First-principles data

| formula | symmetry | case | method | remark | result |
|---|---|---|---|---|---|
| trigonal Nb2CoNi2Si4 | P3m1 | - | PET-OMat-S (machine-learned potential) | - | elastic stiffness c44 64.71 GPa; Poisson's ratio (Voigt–Reuss–Hill average) 0.352; polycrystalline longitudinal elastic wave velocity v_l 6.121 km/s; polycrystalline transverse sound velocity 2.929 km/s; Debye temperature from elastic wave velocities 400.1 K |
| monoclinic Au2HgSiS3Se | Cm | - | PET-OMat-S (machine-learned potential) | doubtful: it relaxed to a cell whose proportions differ from the given one's by over 8% | cell volume per atom 25.9 Å³/atom |
| monoclinic Sc3Te2S2 | C2/m | - | PBEsol | - | cell volume per atom 22.7 Å³/atom |
| cubic SmIr3B | Pm-3m | - | SevenNet-l3i5 (machine-learned potential) | - | bulk elastic modulus 200 GPa |
| tetragonal Ta3Mo5 | P4/mmm | - | EAM (force field) | - | bulk elastic modulus 232 GPa |
| orthorhombic CrRuP | Pnma | at a pressure of 2.5 GPa | PBEsol | - | net magnetization 0.00 μB/atom |
| rhombohedral BaLi4Sb2 | R-3m | - | PBEsol | - | strong optical absorption onset E_onset at 10 μm⁻¹ 1.492 eV; power reflection coefficient at 589 nm 38.15 %; real refractive index (589 nm) 3.641; extinction coefficient κ (λ = 589 nm) 1.416; real refractive index (193 nm) 0.821; extinction coefficient κ (λ = 193 nm) 1.790 |
| In3B2As5 | Imm2 | +3% biaxial strain in the (100) plane | PET-OMAD-S (machine-learned potential) | - | strain energy E_s 17.52 meV per atom; ⟨σ_∥⟩ (tension positive) 4.107 GPa |
| MnP-type VS | - | +0.8% strain applied along the [100] axis | SevenNet-l3i5 (machine-learned potential) | - | strain energy E_s 0.359 meV per atom; σ (uniaxial, tension positive) 1.067 GPa |
| monoclinic PbBiTe3 | P2_1/m | lattice fixed to that of GeBiTe3 | rev-vdW-DF2 | - | electronic DOS in a window of about ±0.2 eV centered on the Fermi energy 0.505 states/eV per atom |
| orthorhombic Ru2NiAgAl6 | Amm2 | - | PBEsol | - | electronic DOS in a window of about ±0.2 eV centered on the Fermi energy 0.148 states/eV per atom |
| Cu2CdSiSe2Te2 | C2 | - | SevenNet-0 (machine-learned potential) | - | bulk elastic modulus 48 GPa |
| rhombohedral CaTiH4 | R-3m | - | RPA@r2SCAN | doubtful: it includes the strain energy of another functional's geometry | ΔE_f -0.42 eV atom⁻¹ |
| triclinic Zn2In2GaGe | P1 | biaxial ε_∥ = +1.6%, (001) plane | PBEsol | - | cell volume per atom 19.9 Å³/atom |
| tetragonal CaZrN2 | P4/nmm | - | r2SCAN | - | 50th-percentile optical transition energy 5.952 eV |
| BaCaMg4Sb4 | Cmmm | - | HSE06 | - | ΔE_f -0.76 eV atom⁻¹ |